Calculated properties

[r2SCAN] Ba2MgNiIn6 (R-3m): interband ε2 (3 eV) = 11, interband ε2 (5 eV) = 4.3